Computed values

compound, case, theory, ground-state partial charge on gallium from Bader analysis [e], Bader charge difference Δq of Ga (defective minus pristine crystal) [e]
wurtzite GaN, "Li-H pair (Li_Ga–Hᵢ), charge -1, atom: Ga with 4 N at 1.91 to 1.97 Å and 1 Li at 2.66 Å, 2.7 Å from the defect", r²SCAN, 1.59, -0.02